Simulation summary

wurtzite AlN (space group P63mc) | PBE | direction-averaged hole mass m_h (harmonic mean) 0.654 m_0